First-principles data

Task: estimate the GGA-PBEsol result for ZnCu₂I₄ (I-42m, No. 121) (-1% [100] uniaxial strain).
Answer: lowest optical phonon frequency at Γ (imaginary shown as negative) 50.59 cm-1, average ε_∞ 5.846 and static refractive index n(0) averaged over directions 2.418

Q: What does r²SCAN give for KCsH₂S₂ (Pm, No. 6) (biaxially strained by -1% in the (100) plane)?
A: The lowest optical phonon frequency at Γ (imaginary shown as negative) is 26.78 cm-1, the average ε_∞ is 2.701 and the static refractive index n(0) averaged over directions is 1.643.

Q: What does r²SCAN give for Ga₇As₅Sb₂ (I-4m2, No. 119)?
A: The lowest optical phonon frequency at Γ (imaginary shown as negative) is 43.83 cm-1, the directionally averaged lattice thermal conductivity κ_L at 300 K is 20.77 W/mK, the κ_lat ⊥ c at 300 K is 24.21 W/mK and the isotropic average of the lattice thermal conductivity tensor at 300 K in the absence of isotopic disorder is 21.19 W/mK.

Q: What does r²SCAN give for AlSrF₆ (Fm-3m, No. 225) (biaxially strained by +2.4% in the (001) plane)?
A: The lowest optical phonon frequency at Γ (imaginary shown as negative) is 49.18 cm-1.

Task: estimate the r²SCAN+D3(BJ) result for Mo₂S₂SeTe (Cm, No. 8) (biaxially strained by -2% in the (100) plane).
Answer: lowest optical phonon frequency at Γ (imaginary shown as negative) 115.0 cm-1

Q: What does vdW-DF-cx give for silicon ditelluride (Ibam, No. 72)?
A: The lowest optical phonon frequency at Γ (imaginary shown as negative) is 69.28 cm-1.

Task: estimate the PET-OMat-S (machine-learned potential) result for Rh₄Pt₃Ir (R-3m, No. 166).
Answer: lowest optical phonon frequency at Γ (imaginary shown as negative) 97.68 cm-1

Q: What does PET-OMat-S (machine-learned potential) give for Ag₂Pt₅Pd (Immm, No. 71) (+1.6% [001] uniaxial strain, lateral dimensions fixed)?
A: The lowest optical phonon frequency at Γ (imaginary shown as negative) is 63.01 cm-1.